First-principles data

Q: What does r2SCAN+SOC give for NiAs-type SnCu (P63/mmc) (-1.5% uniaxial strain along [0001])?
A: The mean density of states in a window of roughly ±0.2 eV centred on E_F is 0.315 states/eV per atom, the average electron speed at the Fermi level is 11.79 10⁵ m/s and the uniaxial stress (tension positive) is -2.134 GPa.